At the r²SCAN ΔSCF on r²SCAN+rVV10 geometries level, a surface Ru atom (bonded to 6 Al and 4 Ru, and to Ti and I of the adsorbate; 0.2 Å above the adsorbate-free surface's top heavy atom) beside intact adsorbed TiI4 on clean RuAl(110) slab (areal coverage of 1.00 per square nanometer) (remark: its lab check passed, but had no case like this; partly dissociated, with a bond stretched by over 18%; at best metastable, as a reacted form is lower) shows a core-level Ru 3d5/2 binding-energy shift (relative to the substrate's own line) of 0.33 eV, an initial-state part of the Ru 3d5/2 shift (relative to the substrate's own line) of 0.31 eV and a final-state (screening) part of the Ru 3d5/2 shift (relative to the substrate's own line) of 0.02 eV.